DFT results

When Sr2BiRuO6 (#12) is calculated with r2SCAN, the D_calc is 6.75 g/cc, the energy relative to competing phases is 35 meV atom⁻¹ and the cohesive energy is 4.95 eV atom⁻¹.
We ran r2SCAN on HfV2Ga4 (#139) and found that its D_calc is 8.65 g/cc, its energy relative to competing phases is -44 meV atom⁻¹, its cohesive energy is 4.31 eV atom⁻¹ and its DOS at the Fermi level is 0.17 per eV per atom.
When CrNiP (#62) is calculated with r2SCAN, the D_calc is 6.62 g/cc, the energy relative to competing phases is -121 meV atom⁻¹, the cohesive energy is 4.45 eV atom⁻¹ and the DOS at the Fermi level is 0.15 per eV per atom.
We ran r2SCAN on Sc2Pd5Al (#55) and found that its D_calc is 8.54 g/cc, its cohesive energy is 4.95 eV atom⁻¹ and its DOS at the Fermi level is 0.694 per eV per atom.
We ran r2SCAN on AgGaGeS4 (P1) and found that its D_calc is 3.90 g/cc, its energy relative to competing phases is 14 meV atom⁻¹ and its cohesive energy is 3.58 eV atom⁻¹. Experimentally, AgGaGeS4 (orthorhombic, Fdd2) has a density of 3.9726 g/cm³ (X-ray density).
We ran r2SCAN on wurtzite gallium monophosphide (#186) and found that its D_calc is 4.13 g/cc, its energy relative to competing phases is 10 meV atom⁻¹ and its cohesive energy is 3.63 eV atom⁻¹. In the lab, GaP (sphalerite, F-43m) shows a cohesive energy of 3.69 eV per atom (298 K, atomization enthalpy, mass spectroscopy). In the lab, GaP (zincblende, F-43m) shows a density of 4138 kg/m³ (298 K).
We ran r2SCAN+rVV10 on Ba3Bi2O8 (#166) and found that its D_calc is 6.71 g/cc, its energy relative to competing phases is 117 meV atom⁻¹ and its cohesive energy is 4.63 eV atom⁻¹.
We ran r2SCAN+rVV10 on CaY2Te4 (#10) and found that its D_calc is 5.06 g/cc, its energy relative to competing phases is 13 meV atom⁻¹ and its cohesive energy is 4.73 eV atom⁻¹.
When Pd6Tl2B (P4/mmm) is calculated with r2SCAN, the D_calc is 12.36 g/cc, the energy relative to competing phases is 54 meV atom⁻¹, the cohesive energy is 4.14 eV atom⁻¹ and the DOS at the Fermi level is 0.38 per eV per atom.
We ran r2SCAN on InPS4 (I-4) and found that its D_calc is 3.04 g/cc, its energy relative to competing phases is -7 meV atom⁻¹ and its cohesive energy is 3.43 eV atom⁻¹. Experimentally, it has a density of 3.16 g/cm³ (tetragonal).
We ran r2SCAN on NbVSi4 (#3) and found that its D_calc is 5.21 g/cc, its energy relative to competing phases is 30 meV atom⁻¹, its cohesive energy is 5.43 eV atom⁻¹ and its DOS at the Fermi level is 0.44 per eV per atom.
We ran r2SCAN+rVV10 on Cs2PbBr4 (#139) and found that its D_calc is 4.29 g/cc, its energy relative to competing phases is 37 meV atom⁻¹ and its cohesive energy is 3.13 eV atom⁻¹.
We ran r2SCAN on Ba2AgScO4 (P4/mmm) and found that its D_calc is 5.71 g/cc, its energy relative to competing phases is -12 meV atom⁻¹ and its cohesive energy is 5.51 eV atom⁻¹.
We ran r2SCAN on cubic gallium mononitride and found that its D_calc is 6.09 g/cc, its energy relative to competing phases is 7 meV atom⁻¹ and its cohesive energy is 4.43 eV atom⁻¹. Experimentally, it has a density of 6.095 g/cm³ (zincblende). Experimentally, GaN (P63mc) has a cohesive energy of 206 kcal/mol.
When C40 TaSi2 (P6422) is calculated with r2SCAN, the D_calc is 9.11 g/cc, the energy relative to competing phases is -104 meV atom⁻¹, the cohesive energy is 6.22 eV atom⁻¹ and the DOS at the Fermi level is 0.31 per eV per atom. In experiments on it, the density is 9.14 g/cm³ (hexagonal, theoretical density).
When Ni4Ir (#87) is calculated with r2SCAN, the D_calc is 12.43 g/cc, the energy relative to competing phases is 13 meV atom⁻¹, the cohesive energy is 5.14 eV atom⁻¹ and the DOS at the Fermi level is 1.25 per eV per atom.
We ran r2SCAN+D4 on C15H14ON2 (#2) and found that its D_calc is 1.37 g/cc and its energy relative to competing phases is 151 meV atom⁻¹.
We ran r2SCAN on Li3AgCl4 (#31) and found that its D_calc is 2.57 g/cc, its energy relative to competing phases is 12 meV atom⁻¹ and its cohesive energy is 3.30 eV atom⁻¹.
When TlNbO4 (P2/c) is calculated with r2SCAN, the D_calc is 7.80 g/cc, the energy relative to competing phases is -28 meV atom⁻¹ and the cohesive energy is 5.35 eV atom⁻¹.
We ran r2SCAN+rVV10 on Rb2Te5 (#12) and found that its D_calc is 4.94 g/cc, its energy relative to competing phases is -19 meV atom⁻¹ and its cohesive energy is 2.67 eV atom⁻¹.
When Li2Mo3S4 (#2) is calculated with r2SCAN, the D_calc is 4.80 g/cc and the cohesive energy is 4.62 eV atom⁻¹.
When MgAl2Ge2 (#164) is calculated with r2SCAN, the D_calc is 3.78 g/cc, the energy relative to competing phases is -25 meV atom⁻¹, the cohesive energy is 3.46 eV atom⁻¹ and the DOS at the Fermi level is 0.09 per eV per atom.
We ran r2SCAN on Zr2Fe3Ge (#194) and found that its D_calc is 7.75 g/cc, its energy relative to competing phases is 40 meV atom⁻¹, its cohesive energy is 5.27 eV atom⁻¹ and its DOS at the Fermi level is 0.45 per eV per atom.
We ran r2SCAN on FeB-type manganese monoboride and found that its D_calc is 6.55 g/cc, its energy relative to competing phases is -80 meV atom⁻¹, its cohesive energy is 5.16 eV atom⁻¹ and its DOS at the Fermi level is 0.20 per eV per atom. In experiments on it, the density is 6.45 g/cm³ (orthorhombic, 298 K).